Calculated properties

Q: What does DFT-LDA give for a perovskite (CaTiO3)_8 cell with Al occupying 1 and Nb occupying 1 of the Ti positions (stress-free P-1 structure, most stable ordering found, pseudocubic frame with a ≤ b ≤ c) (remark: not checked against measurements)?
A: The lattice constant a is 3.760 Å, the lattice constant b is 3.768 Å, the lattice constant c is 3.772 Å, the volume per formula unit is 53.44 Å³, the mean bond angle at the anions that join octahedra is 153.6 degrees and the largest deviation of a cell angle from 90° is 1.0 degrees.

Task: estimate the r2SCAN+rVV10 result for a Ni atom (bonded to 4 C, and to 2 Ni and 2 Al of the surface) of intact adsorbed Ni(CO)4 on bare NiAl (110) substrate (at a coverage of 1.08/nm²) (remark: partly dissociated, with a bond stretched by over 18%; at best metastable, as a reacted form is lower).
Answer: shortest bond length Ni-C 1.80 Å, longest bond length Ni-C 2.14 Å, bond length Ni-Ni (to the surface) 2.51 Å, shortest bond length Ni-Al (to the surface) 2.67 Å, longest bond length Ni-Al (to the surface) 2.68 Å and height above the adsorbate-free surface's top heavy atom 1.9 Å

Q: What does RPBE//r2SCAN+rVV10 give for the reaction Sn* + 4 F* + Si(CH3)3(OCH3)(g) → Sn vacancy + SnF3(OCH3)(g) + SiF(CH3)3(g) at a top Sn atom (originally bonded to 6 F) on SnF4(001) slab (cell area 1.65 nm²) (remark: r2SCAN+rVV10 missed its lab check on which materials etch)?
A: The overall reaction energy per atom removed is 1.11 eV.

Q: What does ωB97X-D3(BJ) give for gaseous AsFCl2⁻ (doublet, anion of: dichlorofluoroarsine)?
A: The Hirshfeld charge on the As atom is 0.17 e, the Hirshfeld charge on the F atom is -0.23 e, the Hirshfeld charge on each Cl atom is -0.47 e, the Hirshfeld spin population on the As atom is 0.82, the Hirshfeld spin population on the F atom is 0.07 and the Hirshfeld spin population on each Cl atom is 0.06.

Q: What does transition-state theory on r2SCAN+rVV10 give for one H2 molecule in Nb2O5 glass (in the ring of 5 Nb and 5 O forming one cell's limiting constriction, whose centre lies 1.75 Å from the nearest atom of the undistorted network, shortest contact 2.12 Å for H···O) (remark: not checked against measurements; a learned potential made the glass; uncertain by an order of magnitude or more; a real film may be far more permeable)?
A: The log10 of the permeability in mol/(m s Pa) (that cell's, dilute gas, 25 °C) is -31.9, the log10 of the permeability in mol/(m s Pa) (that cell's, dilute gas, 200 °C) is -25.0 and the log10 of the permeability in mol/(m s Pa) (that cell's, dilute gas, 400 °C) is -21.5.

Q: What does ωB97M-V/SMD//B3LYP-D4 with 12 explicit outer waters give for H⁺ release from [Au(NH3)(H2O)3]³⁺ to form [Au(NH3)(OH)(H2O)2]²⁺ in aqueous solution (remark: this method missed its lab check; the method's mean absolute error on like measurements is 1.6 log units)?
A: The pKa at 25 °C is -2.4 and the standard Gibbs energy of reaction at 25 °C is -13.5 kJ/mol.

Task: estimate the PBE0-D3(BJ)//ωB97X-D3(BJ) result for the gas-phase dissociative electron attachment e⁻ + RuCpEt → RuCp⁻ + C2H5 (remark: not checked against measurements; a ground state's spin is unsure).
Answer: thermochemical threshold energy at 0 K 2.49 eV

Task: estimate the PBE0-D3(BJ)//ωB97X-D3(BJ) result for the gas-phase dissociation RuCpH(CO)2 → RuH(CO)2 + Cp (remark: not checked against measurements).
Answer: bond dissociation energy at 0 K 4.48 eV